{"formula": "LiBO2", "sg": "Pc", "lab value": "LiBO2 (P21/c): formation enthalpy = -1017.9 kJ/mol, or -2.6375 eV/atom", "xc": "r2SCANh", "energy of formation [eV per atom]": -2.52}
{"formula": "K5NaP2", "sg": "Pmmn", "xc": "G0W0 from r2SCAN", "least direct gap by G0W0 from r2SCAN [eV]": 1.19, "excess of the least direct gap over the band gap by G0W0 from r2SCAN [eV]": 0.03}